First-principles data

When the B-doped Σ19 (116)[1-10] symmetric tilt grain boundary of bcc Mo (interstitial, 1.63 solute atoms per nm²) is calculated with PBEsol + Landauer transport (remark: the same calculation in r2SCAN missed its lab check on pure metals' clean boundaries; may not be converged), the specific resistance added to the clean boundary's is -0.057 fΩ m², the specific resistance is 0.763 fΩ m², the mean electron reflection probability is 49.2 % and the Landauer conductance per area is 0.6455 ×10¹⁵ S/m². We ran LAK + Landauer transport on the Mg-doped Σ3 (112)[1-10] symmetric tilt grain boundary of fcc Cu (substituting for Cu, 1.6 solute atoms per nm²) (remark: the same calculation in r2SCAN missed its lab check on pure metals' clean boundaries; may not be converged) and found that its specific resistance added to the clean boundary's is 0.030 fΩ m², its specific resistance is 0.139 fΩ m², its mean electron reflection probability is 13.5 % and its Landauer conductance per area is 0.9718 ×10¹⁵ S/m². We ran r2SCAN + Landauer transport on B at the Σ5 (310)[001] symmetric tilt grain boundary in fcc Rh (interstitial, 4.38 solute atoms per nm²) (remark: this method missed its lab check on pure metals' clean boundaries; may not be converged) and found that its specific resistance added to the clean boundary's is 0.022 fΩ m², its specific resistance is 0.546 fΩ m², its mean electron reflection probability is 56.4 % and its Landauer conductance per area is 1.032 ×10¹⁵ S/m². When Cu substituting for Ru at the Σ3 (111)[1-10] symmetric tilt grain boundary in CsCl-type RuAl (1.62 solute atoms per nm²) is calculated with PBEsol + Landauer transport (remark: the same calculation in r2SCAN missed its lab check on pure metals' clean boundaries; the solute hardly binds there; the solute's site lies off the boundary plane; the functionals differ widely on the added resistance; may not be converged), the specific resistance added to the clean boundary's is 0.16 fΩ m², the specific resistance is 1.66 fΩ m², the mean electron reflection probability is 69.7 % and the Landauer conductance per area is 0.4207 ×10¹⁵ S/m².